Simulation summary

## ZnAlGaSe4 (space group I-4), Cd substituting for Ga, 1 in 5
DFT (LDA) results
remark: doubtful: it includes the strain energy of another functional's geometry
ΔE<sub>sub</sub>: 1.4 eV

## FeIn2S4 (space group I41/amd), Au substituting for Fe, 1 in 4
rSCAN results
remark: doubtful: it includes the strain energy of another functional's geometry
ΔE<sub>sub</sub>: 0.9 eV

## BeZnO<sub>2</sub> (space group P3m1), Li substituting for Zn (LiZn), sublattice concentration 1/9
DFT-PBEsol results
remark: doubtful: it includes the strain energy of another functional's geometry
ΔE<sub>sub</sub>: 0.2 eV

## ZrVN<sub>2</sub> (space group P-3m1), Ta substituting for Zr (Ta<sub>Zr</sub>), (0001) biaxial strain ε<sub>∥</sub> = -4.5% (ordered-cell indexing), 1 of 9 sublattice sites
PET-MAD-S 1.6 (machine-learned potential) results
ΔE<sub>sub</sub>: 0.1 eV

## AlB2-type NbB2 (space group P6/mmm), Mo substituting for Nb, 1 in 8
AM05 results
ΔE<sub>sub</sub>: 1.3 eV

## CaCl<sub>2</sub> (calcium chloride) (space group R-3m), Se substituting for Cl (SeCl), sublattice concentration 1/32
SevenNet-l3i5+D3(BJ) (machine-learned potential) results
remark: doubtful: it relaxed to a cell whose proportions differ from the given one's by over 8%
ΔE<sub>sub</sub>: 3.1 eV

## ordered Al<sub>0.75</sub>Ga<sub>0.25</sub>Sb<sub>0.5</sub>As<sub>0.5</sub> (space group Fmm2), Si substituting for Ga (SiGa), sublattice concentration 1/4
PET-OMat-S (machine-learned potential) results
ΔE<sub>sub</sub>: 1.0 eV

## Si<sub>3</sub>CGe<sub>2</sub> (space group Cm), B substituting for Si (BSi) (site 2 of 6), sublattice concentration 1/18
PET-MAD-S 1.6 (machine-learned potential) results
ΔE<sub>sub</sub>: 0.5 eV

## TlCl (thallous chloride) (space group Cmcm), Se substituting for Cl (SeCl), sublattice concentration 1/12
DFT-PBEsol results
ΔE<sub>sub</sub>: 2.4 eV

## CdSiN2 (space group R3m), O substituting for N (4-fold site), 1 in 14
PBE+D3 results
remark: doubtful: it includes the strain energy of another functional's geometry
ΔE<sub>sub</sub>: -3.1 eV

## SnC (tin carbide) (space group P6<sub>3</sub>mc), In substituting for Sn (InSn) (site 2 of 2), sublattice concentration 1/16
DFT-PBEsol results
remark: doubtful
ΔE<sub>sub</sub>: 1.1 eV

## Na3Ag2Cl5 (space group C2/m), Mg substituting for Na (site 1 of 2), 1 in 9
DFT-PBEsol results
remark: doubtful: it includes the strain energy of another functional's geometry
ΔE<sub>sub</sub>: 1.4 eV